DFT results

When the reaction Zr* + 4 F* + 3 Sn(acac)2(g) → Zr vacancy + ZrF(acac)3(g) + 3 SnF(acac)(g) at a top Zr atom (originally bonded to 6 F) on (-111) crystal plane of beta-phase ZrF4, as a surface (1.80 nm^2 surface supercell) is calculated with r2SCAN+rVV10 (remark: this method missed its lab check on which materials etch), the overall reaction energy, normalized per atom removed is 1.86 eV. We ran HSE06-D3(BJ) on r2SCAN+rVV10 geometries on one Ar atom on free-standing monolayer h-BN with a four-atom hole (one N and its three neighbours) whose 6 rim atoms each carry one H (remark: r2SCAN+rVV10 missed its lab check on the few such cases measured) and found that its physisorption energy E_phys (negative if exothermic) is -0.120 eV.